Computed values

diamond cubic Si (Fd-3m), Sn on Si's site next to interstitial Si, net spin 1 μB at charge +1 and 0 μB at charge 0, in a metastable form at charge +1 by HSE06 (remark: one charge is never the lowest (negative U); it has rearranged away from the named sites; the pair isn't bound at some charges; such values missed their lab check) → relaxation energy in charge state +1, from the equilibrium geometry of charge state 0 0.55 eV, relaxation energy in charge state 0, from the equilibrium geometry of charge state +1 0.23 eV
cubic Al2Y (Fd-3m), antisite Al on the Y sublattice (Al_Y) by LAK + defect scattering theory (remark: not checked against measurements) → Δρ_0/c in the dilute limit 30.3 μΩ cm per at.%
amorphous In-Ga-O with In:Ga = 3:1, Ga atom (bonded to 4 O; 3.91 Å from the defect) at an O vacancy (charge 0; the missing O was bonded to 4 In; nearest metals In at 1.8 Å, In at 2.2 Å, In at 2.3 Å, In at 2.4 Å and Ga at 3.6 Å) by r2SCAN (remark: not checked against measurements; a learned potential made the glass; with the core hole its sign may differ) → initial-state Ga 1s core-level binding energy shift relative to the Ga average in the defect-free film -0.14 eV, Ga 1s BE shift (initial state only, same atom, defective minus pristine) -0.06 eV
(111) surface of TiN with a full oxygen overlayer where the next nitrogen layer would lie and hydrogen on every third oxygen atom, C atom (bonded to H and 2 C; one of 5 alike) of intact adsorbed benzaldehyde, coverage 1.08 per nm² by PBEsol ΔSCF on r2SCAN+rVV10 geometries (remark: its lab check passed, but had no case like this; an idealized termination; a bond of the surface opens) → C 1s core-level binding energy relative to E_F (calibrated against one experimental peak) 284.40 eV
dissociation of adsorbed BHCl into adsorbed BH and Cl on Ir(111) by rev-vdW-DF2 → breaking B-Cl bond distance at the TS 2.38 Å, ν‡ (magnitude of the imaginary frequency, fixed slab) 214 1/cm, q_ads(TS), net Bader charge 0.02 e, ZPE correction to the forward barrier -0.02 eV
amorphous InGaZnO4 with a low mass density of 5.24 g cm⁻³, O atom (bonded to 2 Ga and 2 Zn; 3.08 Å from the defect) at interstitial H (charge -1; as H on metal; nearest metals In at 1.8 Å, In at 2.8 Å, Ga at 3.0 Å, Zn at 3.2 Å and In at 3.3 Å) by r2SCAN (remark: not checked against measurements; a learned potential made the glass; usually not the lowest form at this charge; includes a lasting rearrangement of the glass; without the cell's charged background, about 0.2 eV higher per unit of positive charge; with the core hole its sign may differ) → initial-state O 1s core-level binding energy shift relative to the O average in the defect-free film 0.63 eV, O 1s BE shift (initial state only, same atom, defective minus pristine) 0.00 eV
clean NiSi(010) slab (Miller indices referred to the Pnma cell with b shortest), surface Ni atom (bonded to 5 Si, and to Mo of the adsorbate; level with the adsorbate-free surface's top heavy atom) beside reacted Mo(CO)6 (split into C5MoO5 (on Ni and Si) and CO (on Ni)), coverage 0.89 per nm² by RPBE ΔSCF on r2SCAN+rVV10 geometries (remark: its lab check passed, but had no case like this; the thin slab distorts; the surface is metastable, as it has a lower form; other products may be lower) → Ni 2p3/2 binding energy shift relative to the substrate peak -0.92 eV
gaseous AlH2(NiPr2), name: (diisopropylamido)dihydridoaluminium by binary-encounter-Bethe (BEB) theory on Hartree-Fock orbitals with an ωB97M-V threshold (remark: not checked against measurements) → total electron ionization cross section at 10 eV 0.339 Å², total electron ionization cross section at 12 eV 0.793 Å², total electron ionization cross section at 15 eV 2.58 Å², total electron ionization cross section at 20 eV 7.46 Å², total electron ionization cross section at 30 eV 14.6 Å², total electron ionization cross section at 50 eV 20.4 Å²
surface reaction CH2C* → CHC* + H* on the Si-terminated PtSi(011) surface (axes b < a < c) by r2SCAN+rVV10//rev-vdW-DF2 (remark: not checked against measurements; the surface itself rearranges) → energy of reaction with all species adsorbed separately -0.32 eV
gas-phase ion-pair formation e⁻ + Ir(MeCp)(CO) → Ir(CO)⁺ + MeCp⁻ + e⁻ by ωB97M-V//ωB97X-D3(BJ) (remark: not checked against measurements; a ground state's spin is unsure) → 0 K thermochemical threshold energy 9.97 eV
α-cristobalite SiO2(101) with 4.9 F per nm², etch step (*O)2SiF2 + H(g) → (*O)SiHF2 + *O• (H• breaking the Si-O back bond, from the Si side; once the site has reacted with 1 HF), 1.63 nm² cell by rev-vdW-DF2//r2SCAN+rVV10 (remark: r2SCAN+rVV10 missed its lab check on barriers; semilocal DFT tends to lower or remove radicals' barriers) → ΔE‡ relative to the adsorbed state 1.89 eV, transition-state energy vs. reactants at infinite separation 1.82 eV, E_TS − E_intermediate for the reverse step 0.31 eV, E_a,overall (largest rise from any state to a later one) 1.89 eV
yttrium-doped wurtzite Al0.75Sc0.25N (16.7% of cation sites), (0001) film at -3% biaxial strain, one quasi-random Al28Sc12Y8N48 cell, uniform polarization reversal through the layered hexagonal structure by PBEsol (remark: not checked against measurements) → polarization reversal barrier 365.3 meV per formula unit, end-point energy difference of the switching path (final minus initial) at fixed dopant arrangement -2.9 meV per formula unit